Simulation summary

* radium strontium calcium bromide (Ra2SrCaBr8) (C2/m): r2SCAN mean electron effective mass 0.32 electron masses
* Cs4MoWO4S4 (C2): mTASK (remark: doubtful) mean electron effective mass 6.89 electron masses
* Ga3Al2As4Sb (R3m): HSE06 mean electron effective mass 0.08 electron masses
* Cd2Zn3Se4Te (Imm2): vdW-DF-C09 mean electron effective mass 0.07 electron masses
* calcium magnesium nitride (CaMg5N4) (C2): r²SCAN+D4 mean electron effective mass 0.21 electron masses
* niobium vanadium oxide (NbVO5) (Pmn2_1): r²SCAN+D3(BJ) mean electron effective mass 1.59 electron masses
* barium magnesium chloride (Ba2MgCl6) (P-62m): LDA mean electron effective mass 0.52 electron masses
* Sc5Y3N8 (R-3m): r2SCAN mean electron effective mass 0.22 electron masses
* Ag2InGaO4 (R-3m), 1 + 1 superlattice: LDA mean electron effective mass 0.30 electron masses
* InAl3SbAs3 (P3m1): HSE06 mean electron effective mass 0.12 electron masses
* CsPb2F5 (I4/mmm): r²SCAN+rVV10+SOC mean electron effective mass 0.66 electron masses
* In3Al3GaSbAs6 (Cm): HSE06 mean electron effective mass 0.07 electron masses